Calculated properties

crystal & symmetry & system & method & ΔE$_{f}$ [eV/atom] & observed \\
\hline
orthorhombic dirubidium peroxide & Cmce, no. 64 & - & r²SCAN & -1.12 & Rb2O2 (Immm): formation enthalpy -472 kJ/mol (298 K) \\
cubic Mg3 N1 Sb1 & Pm$\bar{3}$m, no. 221 & - & r²SCAN & -0.76 & - \\
orthorhombic B1 Ta3 Te4 W1 & Ima2, no. 46 & nonmagnetic calculation & r²SCAN+rVV10 & -0.44 & - \\
β-ZrSi & Cmcm & - & GGA-PBE & -0.95 & ZrSi (phase not stated): formation enthalpy -147.8 kJ/mol, or -0.7659 eV/atom \\